Relaxed structures from a DFT study of interstitial V at the 90° Shockley partial in Si (Fd-3m)

They can include metastable forms and reference structures, such as a clean host or a free molecule. Learned potentials proposed many of the starting structures, and made any amorphous part.

The defect in the dipole's cell (Si576V, charge +1, net moment 2 μB), relaxed in r2SCAN:
577
Lattice="18.8433 -18.9121 -0.0004 21.0148 18.9121 -0.0003 0 0 15.3992" pbc="T T T"
Si 16.461 -12.988 0.04
Si 23.085 -12.998 0.046
Si 18.675 -12.207 0.037
Si 25.258 -12.165 0.041
Si 11.947 -9.822 0.027
Si 18.635 -9.847 0
Si 7.474 -6.655 0.048
Si 9.705 -5.787 0.045
Si 31.723 -2.79 0.046
Si 30.831 3.472 0.02
Si 30.77 5.858 0.031
Si 32.991 6.703 0.037
Si 26.26 9.054 0.002
Si 28.498 9.858 0.03
Si 15.158 12.179 0.022
Si 21.752 12.206 0.031
Si 17.334 13.003 0.029
Si 23.968 12.992 0.042
Si 21.01 -16.157 0.094
Si 16.564 -15.348 0.076
Si 9.693 -3.371 0.067
Si 5.064 -2.753 0.103
Si 25.999 -0.475 0.097
Si 35.368 2.765 0.082
Si 8.649 2.893 0.13
Si 4.343 3.562 0.099
Si 17.237 15.356 0.071
Si 23.869 15.352 0.082
Si 19.415 16.16 0.081
Si 31.43 -0.426 0.156
Si 37.944 -0.394 0.166
Si 2.482 0.398 0.18
Si 35.685 0.406 0.204
Si 4.739 -0.397 0.254
Si 9.092 0.615 0.533
Si 28.015 -0.684 1.43
Si 11.362 0.627 1.429
Si 15.743 -0.396 1.7
Si 26.348 -3.691 1.847
Si 19.881 -3.552 1.848
Si 13.145 -3.472 1.828
Si 28.526 -2.932 1.817
Si 22.111 -2.753 1.848
Si 15.445 -2.741 1.829
Si 22.358 -0.4 1.81
Si 18.006 0.394 1.771
Si 24.591 0.383 1.78
Si 18.288 2.742 1.825
Si 11.779 2.909 1.788
Si 27.297 3.432 1.823
Si 20.526 3.546 1.844
Si 13.993 3.597 1.809
Si 14.053 5.936 1.846
Si 21.931 -9.869 1.925
Si 15.295 -9.836 1.928
Si 28.517 -9.801 1.872
Si 17.526 -9.058 1.921
Si 24.123 -9.075 1.919
Si 30.724 -6.783 1.858
Si 17.551 -6.696 1.883
Si 24.122 -6.743 1.888
Si 26.321 -6.004 1.874
Si 13.083 -5.853 1.881
Si 19.782 -5.911 1.88
Si 32.887 -5.938 1.929
Si 24.979 2.714 1.852
Si 27.357 5.829 1.875
Si 20.633 5.905 1.874
Si 29.607 6.629 1.949
Si 16.258 6.706 1.868
Si 22.868 6.691 1.885
Si 9.687 6.795 1.866
Si 16.277 9.051 1.901
Si 22.9 9.055 1.916
Si 11.898 9.812 1.866
Si 25.131 9.84 1.93
Si 18.475 9.853 1.913
Si 18.436 12.208 1.948
Si 17.696 -16.148 2.009
Si 19.893 -15.359 2.011
Si 13.1 -13.006 1.972
Si 19.783 -13.006 1.969
Si 15.326 -12.206 1.961
Si 21.979 -12.218 1.966
Si 10.817 -9.022 1.954
Si 10.825 -6.618 1.959
Si 6.317 -5.889 1.978
Si 32.813 -3.589 1.967
Si 6.244 -3.517 2.015
Si 34.964 -2.752 1.994
Si 8.464 -2.651 2.028
Si 31.962 2.694 2.002
Si 5.441 2.763 2.035
Si 34.191 3.536 1.996
Si 7.57 3.654 2.043
Si 7.509 5.986 1.972
Si 29.612 9.034 1.954
Si 25.106 12.212 1.962
Si 20.635 12.998 1.96
Si 20.53 15.354 1.999
Si 22.728 16.145 2.013
Si 1.41 -0.407 2.096
Si 34.534 -0.413 2.112
Si 39.016 0.405 2.083
Si 32.206 0.334 2.233
Si 5.807 0.416 2.204
Si 8.088 -0.314 2.392
Si 12.377 -0.305 3.425
Si 27.787 0.334 3.538
Si 14.671 0.406 3.602
Si 29.615 -3.74 3.737
Si 12.023 -2.646 3.745
Si 19.059 -0.404 3.714
Si 25.558 -0.406 3.737
Si 21.303 0.406 3.737
Si 15 2.749 3.726
Si 10.778 3.756 3.74
Si 25.221 -9.84 3.848
Si 14.167 -9.05 3.848
Si 20.845 -9.064 3.846
Si 27.419 -9.07 3.806
Si 27.412 -6.754 3.796
Si 14.192 -6.669 3.811
Si 20.864 -6.707 3.812
Si 29.622 -6.048 3.767
Si 16.445 -5.906 3.803
Si 23.074 -5.911 3.808
Si 23.162 -3.557 3.78
Si 16.54 -3.543 3.762
Si 18.799 -2.757 3.769
Si 25.373 -2.769 3.758
Si 28.366 2.643 3.773
Si 21.609 2.753 3.767
Si 17.223 3.539 3.754
Si 23.875 3.541 3.772
Si 17.325 5.896 3.788
Si 23.976 5.902 3.806
Si 10.782 6.061 3.778
Si 12.999 6.742 3.776
Si 19.541 6.696 3.803
Si 26.235 6.657 3.806
Si 26.261 9.042 3.845
Si 12.998 9.064 3.791
Si 19.57 9.055 3.833
Si 21.786 9.844 3.845
Si 15.189 9.853 3.821
Si 15.149 12.194 3.85
Si 21.008 -16.16 3.943
Si 16.555 -15.353 3.924
Si 16.457 -12.993 3.891
Si 23.082 -13.003 3.897
Si 18.671 -12.21 3.888
Si 25.255 -12.171 3.893
Si 11.927 -9.85 3.878
Si 18.632 -9.851 3.851
Si 7.474 -6.657 3.897
Si 9.704 -5.788 3.895
Si 9.694 -3.372 3.917
Si 31.743 -2.869 3.926
Si 35.356 2.759 3.929
Si 30.712 3.375 3.898
Si 4.341 3.558 3.949
Si 30.713 5.793 3.888
Si 32.947 6.662 3.89
Si 28.495 9.856 3.878
Si 21.752 12.205 3.879
Si 17.33 13.005 3.872
Si 23.968 12.99 3.892
Si 17.226 15.358 3.913
Si 23.869 15.35 3.931
Si 19.407 16.158 3.924
Si 5.065 -2.754 3.952
Si 37.911 -0.399 3.99
Si 2.481 0.395 4.027
Si 35.635 0.395 4.019
Si 8.653 2.893 3.98
Si 4.739 -0.398 4.103
Si 31.248 -0.594 4.265
Si 9.097 0.615 4.383
Si 29.006 -0.636 5.24
Si 11.366 0.628 5.28
Si 28.617 -2.911 5.646
Si 15.738 -0.396 5.559
Si 17.997 0.395 5.635
Si 11.781 2.91 5.639
Si 28.519 -9.808 5.726
Si 30.724 -6.782 5.702
Si 17.548 -6.698 5.734
Si 24.151 -6.71 5.733
Si 13.081 -5.854 5.731
Si 19.778 -5.911 5.733
Si 26.355 -5.941 5.711
Si 19.877 -3.552 5.701
Si 26.406 -3.604 5.678
Si 13.144 -3.474 5.68
Si 22.107 -2.75 5.702
Si 15.443 -2.742 5.681
Si 22.34 -0.397 5.675
Si 24.567 0.409 5.669
Si 18.286 2.744 5.679
Si 24.954 2.746 5.703
Si 20.524 3.547 5.695
Si 27.256 3.487 5.701
Si 13.996 3.596 5.66
Si 14.055 5.935 5.696
Si 20.633 5.906 5.725
Si 27.335 5.863 5.741
Si 16.259 6.709 5.715
Si 22.867 6.695 5.735
Si 9.688 6.789 5.718
Si 16.276 9.056 5.742
Si 11.898 9.811 5.714
Si 13.093 -13.016 5.818
Si 19.787 -13.001 5.817
Si 15.32 -12.211 5.809
Si 21.984 -12.209 5.815
Si 21.942 -9.855 5.774
Si 15.291 -9.841 5.777
Si 17.522 -9.06 5.77
Si 24.137 -9.052 5.768
Si 10.813 -9.025 5.804
Si 10.824 -6.62 5.808
Si 32.903 -5.976 5.789
Si 6.317 -5.891 5.827
Si 32.84 -3.644 5.834
Si 34.974 -2.761 5.848
Si 31.958 2.663 5.844
Si 34.181 3.526 5.843
Si 7.51 5.983 5.823
Si 29.594 6.63 5.802
Si 29.609 9.034 5.804
Si 22.899 9.057 5.767
Si 25.134 9.832 5.778
Si 18.475 9.852 5.761
Si 18.435 12.207 5.792
Si 25.108 12.206 5.811
Si 20.634 12.997 5.807
Si 20.528 15.354 5.843
Si 17.694 -16.148 5.854
Si 19.893 -15.357 5.858
Si 6.244 -3.519 5.864
Si 8.465 -2.652 5.877
Si 1.399 -0.409 5.935
Si 38.997 0.401 5.912
Si 5.443 2.761 5.883
Si 7.571 3.653 5.892
Si 22.727 16.143 5.859
Si 34.599 -0.414 5.983
Si 5.812 0.416 6.049
Si 32.314 0.317 6.118
Si 8.09 -0.315 6.239
Si 12.377 -0.304 7.28
Si 28.034 0.312 7.257
Si 25.745 -0.408 7.493
Si 14.672 0.407 7.461
Si 27.417 -6.735 7.638
Si 29.634 -6.055 7.623
Si 29.641 -3.75 7.587
Si 16.541 -3.541 7.615
Si 23.19 -3.542 7.62
Si 18.8 -2.755 7.622
Si 25.41 -2.749 7.598
Si 12.022 -2.646 7.596
Si 19.063 -0.403 7.577
Si 21.31 0.407 7.605
Si 28.406 2.647 7.597
Si 15.002 2.751 7.58
Si 21.603 2.757 7.624
Si 17.225 3.542 7.608
Si 23.862 3.552 7.627
Si 10.777 3.754 7.59
Si 17.324 5.9 7.639
Si 10.782 6.058 7.631
Si 12.999 6.741 7.625
Si 12.999 9.062 7.64
Si 16.46 -12.99 7.737
Si 23.086 -12.999 7.745
Si 18.675 -12.206 7.736
Si 25.258 -12.166 7.741
Si 11.93 -9.847 7.726
Si 18.637 -9.846 7.699
Si 25.224 -9.833 7.695
Si 20.851 -9.056 7.694
Si 27.419 -9.056 7.652
Si 14.169 -9.048 7.697
Si 7.473 -6.656 7.747
Si 14.193 -6.668 7.661
Si 20.877 -6.698 7.659
Si 16.446 -5.904 7.654
Si 23.091 -5.898 7.653
Si 9.703 -5.787 7.745
Si 30.734 3.384 7.74
Si 30.723 5.799 7.732
Si 23.97 5.911 7.663
Si 19.542 6.695 7.655
Si 26.227 6.668 7.674
Si 32.954 6.667 7.738
Si 26.258 9.05 7.706
Si 19.57 9.054 7.684
Si 15.196 9.836 7.675
Si 21.787 9.842 7.697
Si 28.494 9.857 7.728
Si 15.164 12.169 7.707
Si 21.752 12.203 7.728
Si 17.338 12.999 7.723
Si 23.969 12.986 7.74
Si 21.012 -16.158 7.788
Si 16.56 -15.35 7.771
Si 9.693 -3.372 7.767
Si 31.776 -2.896 7.782
Si 5.064 -2.754 7.799
Si 37.944 -0.398 7.849
Si 35.362 2.758 7.775
Si 8.65 2.892 7.83
Si 4.344 3.561 7.796
Si 23.87 15.348 7.777
Si 17.24 15.351 7.763
Si 19.417 16.156 7.775
Si 4.741 -0.398 7.944
Si 2.487 0.397 7.862
Si 35.684 0.4 7.882
Si 31.351 -0.612 8.126
Si 9.091 0.614 8.233
Si 29.101 -0.634 9.077
Si 11.358 0.627 9.13
Si 15.747 -0.396 9.416
Si 24.71 0.409 9.449
Si 26.428 -3.585 9.528
Si 13.144 -3.472 9.53
Si 19.896 -3.545 9.546
Si 28.645 -2.901 9.495
Si 15.444 -2.74 9.532
Si 22.134 -2.743 9.543
Si 22.44 -0.396 9.501
Si 18.013 0.395 9.497
Si 18.29 2.745 9.535
Si 24.984 2.748 9.536
Si 11.779 2.908 9.49
Si 27.283 3.46 9.542
Si 13.992 3.6 9.51
Si 14.052 5.94 9.548
Si 15.298 -9.835 9.625
Si 21.948 -9.848 9.623
Si 28.518 -9.801 9.573
Si 17.529 -9.055 9.619
Si 24.144 -9.044 9.616
Si 30.734 -6.79 9.556
Si 17.557 -6.692 9.582
Si 24.162 -6.7 9.58
Si 32.916 -5.991 9.641
Si 13.082 -5.852 9.581
Si 19.79 -5.904 9.579
Si 26.366 -5.927 9.561
Si 20.529 3.545 9.556
Si 27.354 5.847 9.59
Si 20.633 5.905 9.582
Si 29.605 6.633 9.648
Si 16.258 6.708 9.568
Si 22.868 6.692 9.595
Si 9.686 6.795 9.566
Si 16.277 9.052 9.601
Si 22.899 9.056 9.624
Si 11.901 9.807 9.565
Si 25.131 9.836 9.635
Si 18.476 9.85 9.612
Si 18.439 12.203 9.643
Si 17.709 -16.142 9.698
Si 19.903 -15.35 9.705
Si 13.102 -13.008 9.664
Si 19.793 -12.995 9.665
Si 15.329 -12.205 9.657
Si 21.99 -12.202 9.663
Si 10.816 -9.022 9.652
Si 10.825 -6.618 9.658
Si 6.315 -5.888 9.676
Si 32.868 -3.663 9.687
Si 6.241 -3.516 9.713
Si 34.995 -2.765 9.699
Si 8.462 -2.651 9.727
Si 31.974 2.669 9.688
Si 5.439 2.763 9.733
Si 34.196 3.534 9.69
Si 7.568 3.654 9.741
Si 7.509 5.986 9.672
Si 29.612 9.037 9.651
Si 25.105 12.21 9.665
Si 20.638 12.995 9.657
Si 20.535 15.351 9.694
Si 22.732 16.143 9.708
Si 1.429 -0.406 9.779
Si 34.649 -0.414 9.837
Si 39.048 0.411 9.752
Si 5.801 0.415 9.9
Si 32.373 0.328 9.969
Si 8.082 -0.314 10.09
Si 12.37 -0.304 11.126
Si 28.111 0.278 11.105
Si 25.809 -0.421 11.334
Si 14.661 0.408 11.304
Si 29.659 -3.75 11.437
Si 12.02 -2.646 11.445
Si 19.116 -0.405 11.424
Si 21.398 0.398 11.446
Si 14.997 2.752 11.428
Si 10.775 3.756 11.439
Si 18.643 -9.84 11.548
Si 25.226 -9.83 11.545
Si 20.857 -9.052 11.543
Si 27.421 -9.05 11.501
Si 14.175 -9.042 11.546
Si 14.198 -6.662 11.509
Si 20.883 -6.694 11.508
Si 27.421 -6.729 11.488
Si 29.641 -6.055 11.472
Si 16.453 -5.9 11.501
Si 23.098 -5.897 11.502
Si 16.549 -3.537 11.461
Si 23.199 -3.541 11.468
Si 18.814 -2.753 11.467
Si 25.423 -2.755 11.461
Si 28.44 2.646 11.465
Si 21.63 2.751 11.478
Si 17.22 3.543 11.457
Si 23.898 3.526 11.474
Si 17.322 5.9 11.491
Si 23.981 5.894 11.517
Si 10.78 6.061 11.479
Si 12.997 6.746 11.478
Si 19.538 6.699 11.505
Si 26.237 6.655 11.518
Si 12.997 9.068 11.497
Si 19.569 9.057 11.536
Si 15.195 9.84 11.532
Si 21.785 9.846 11.549
Si 21.01 -16.157 11.642
Si 16.581 -15.339 11.617
Si 16.472 -12.981 11.585
Si 23.085 -12.997 11.595
Si 18.684 -12.199 11.584
Si 25.258 -12.164 11.591
Si 11.936 -9.839 11.574
Si 7.472 -6.653 11.596
Si 9.703 -5.786 11.594
Si 9.691 -3.371 11.616
Si 31.8 -2.905 11.621
Si 35.392 2.771 11.615
Si 30.769 3.4 11.594
Si 4.343 3.562 11.648
Si 30.736 5.812 11.577
Si 32.967 6.677 11.586
Si 26.263 9.045 11.557
Si 28.496 9.861 11.575
Si 15.164 12.174 11.571
Si 21.751 12.207 11.582
Si 17.342 12.994 11.574
Si 23.967 12.992 11.593
Si 17.248 15.343 11.615
Si 23.868 15.353 11.631
Si 19.424 16.155 11.624
Si 5.064 -2.752 11.651
Si 38.003 -0.393 11.678
Si 2.479 0.397 11.726
Si 35.778 0.421 11.695
Si 8.649 2.893 11.679
Si 4.736 -0.397 11.803
Si 31.424 -0.611 11.947
Si 9.088 0.615 12.083
Si 29.209 -0.681 12.942
Si 11.357 0.628 12.98
Si 15.743 -0.395 13.248
Si 28.642 -2.918 13.344
Si 18.007 0.396 13.319
Si 11.776 2.909 13.339
Si 28.519 -9.8 13.422
Si 30.725 -6.769 13.421
Si 17.559 -6.689 13.431
Si 24.161 -6.7 13.433
Si 19.791 -5.907 13.429
Si 26.366 -5.923 13.413
Si 13.086 -5.85 13.429
Si 26.418 -3.581 13.397
Si 13.146 -3.47 13.377
Si 19.891 -3.548 13.396
Si 22.137 -2.772 13.4
Si 15.446 -2.74 13.377
Si 22.457 -0.429 13.39
Si 24.756 0.352 13.367
V 27.1 0.948 13.426
Si 18.29 2.744 13.376
Si 25.002 2.747 13.413
Si 20.529 3.547 13.395
Si 27.339 3.501 13.418
Si 13.99 3.598 13.359
Si 14.052 5.937 13.397
Si 20.632 5.906 13.425
Si 16.257 6.708 13.42
Si 22.868 6.69 13.438
Si 9.687 6.796 13.415
Si 11.898 9.822 13.422
Si 13.122 -12.987 13.513
Si 19.79 -12.997 13.517
Si 15.343 -12.192 13.505
Si 21.988 -12.204 13.514
Si 15.304 -9.825 13.475
Si 21.947 -9.849 13.474
Si 17.534 -9.05 13.468
Si 10.823 -9.015 13.502
Si 24.143 -9.044 13.466
Si 10.828 -6.613 13.506
Si 32.909 -5.97 13.501
Si 6.316 -5.889 13.527
Si 34.993 -2.769 13.543
Si 32.032 2.704 13.517
Si 34.237 3.561 13.532
Si 27.37 5.888 13.457
Si 7.51 5.987 13.522
Si 29.631 6.65 13.498
Si 16.277 9.053 13.454
Si 22.9 9.056 13.469
Si 29.616 9.051 13.5
Si 25.131 9.838 13.48
Si 18.475 9.853 13.465
Si 18.437 12.207 13.5
Si 25.106 12.212 13.512
Si 20.636 13 13.511
Si 20.532 15.356 13.55
Si 17.701 -16.143 13.556
Si 19.898 -15.353 13.559
Si 32.847 -3.636 13.56
Si 6.242 -3.517 13.565
Si 8.463 -2.651 13.577
Si 1.411 -0.404 13.647
Si 34.766 -0.406 13.624
Si 39.018 0.407 13.631
Si 5.44 2.763 13.584
Si 7.569 3.655 13.592
Si 22.73 16.147 13.563
Si 32.564 0.385 13.701
Si 5.804 0.416 13.753
Si 8.084 -0.314 13.941
Si 12.374 -0.304 14.973
Si 29.2 0.329 15.129
Si 14.669 0.406 15.149
Si 19.076 -0.405 15.247
Si 27.422 -9.051 15.348
Si 27.416 -6.73 15.341
Si 29.629 -6.02 15.338
Si 29.613 -3.703 15.319
Si 23.183 -3.56 15.333
Si 16.547 -3.537 15.309
Si 18.807 -2.755 15.315
Si 25.391 -2.765 15.326
Si 12.023 -2.646 15.294
Si 21.332 0.405 15.279
Si 28.567 2.654 15.322
Si 14.999 2.75 15.275
Si 21.616 2.754 15.316
Si 17.222 3.54 15.303
Si 23.884 3.528 15.343
Si 10.775 3.756 15.289
Si 17.324 5.897 15.339
Si 10.78 6.061 15.328
Si 12.997 6.742 15.326
Si 12.998 9.063 15.343
Si 25.225 -9.831 15.395
Si 20.849 -9.061 15.394
Si 14.183 -9.033 15.396
Si 14.201 -6.657 15.359
Si 20.872 -6.704 15.359
Si 16.454 -5.898 15.351
Si 23.085 -5.912 15.357
Si 23.977 5.895 15.355
Si 19.54 6.697 15.353
Si 26.228 6.668 15.38
Si 19.57 9.056 15.385
Si 15.192 9.843 15.382
Si 21.786 9.845 15.396
